First-principles data

Within PBE, BaSr2Au2As2 [Immm] is found to have a density of 7.06 g/cm³, an energy above competing phases of 32 meV/atom, a cohesive energy of 3.39 eV/atom and a states at Fermi level of 0.11 per eV per atom.